Calculated properties

formula  space group  system  method  remark  result
CuAlF4  Cmmm  -  SevenNet-l3i5+D3(BJ) (machine-learned potential)  without LO-TO splitting  highest-frequency Γ mode without LO–TO splitting 625 1/cm
tetragonal NaAuF₄  I4/mcm  ε_biax = +2% in the (110) plane  GGA-PBE  -  relative change in the (110) interplanar spacing -1.014 %
trigonal ordered Ga₀.₅Al₀.₅As  P3m1  under 0.5 GPa  PBE+D3(BJ)  -  volume 22.8 Å³/atom
fluorite-type CoSi₂  Fm-3m  ε_biax = -2% in the (001) plane  GFN1-xTB (tight binding)  without LO-TO splitting  highest-frequency Γ mode without LO–TO splitting 353 1/cm
WPCl  P-6m2  on the lattice of WPBr  PBE+D3(BJ)  -  electronic DOS in a window of about ±0.2 eV centered on the Fermi energy 0.897 states/eV per atom
trigonal YScV₂O₆  P-3m1  -  GGA-PBE  -  enthalpy of formation -2.86 eV atom⁻¹
tetragonal MoReS₆  P4/m  under 4 GPa  GGA-PBEsol  -  electronic DOS in a window of about ±0.2 eV centered on the Fermi energy 0.350 states/eV per atom
orthorhombic Fe₅Co₂  Fmmm  ε_biax = +1.2% in the (001) plane  PET-OMat-S (machine-learned potential)  -  volume 11.6 Å³/atom